Computed values

Task: estimate the r²SCAN+rVV10 result for the ligand transfer F* + TaCl5 → Cl* + TaFCl4, which hands Cl to a top Li atom (originally bonded to 5 F) on LiF(100) (1.18 nm² cell) (remark: the saddle may be that of another motion).
Answer: net Bader charge on the reacting F atom at the saddle point -0.67 e, net Bader charge on the reacting Ta atom at the saddle point 2.70 e and net Bader charge on the reacting Cl atom at the saddle point -0.87 e